DFT results

crystal; space group; case; method; remark; orientationally averaged effective hole mass (harmonic average) [m_e]
C7H6FN3O4S2; P1; +2.4% biaxial strain in the (001) plane, other dimensions held; HSE06+D3; doubtful; 5.099